Computed values

Compound & Space group & System & Theory & Surface energy σ [J/m²] \\
\hline
Zn3Pr4Ca2 & I4/mmm & (001)-oriented surface & r2SCAN & 0.5 \\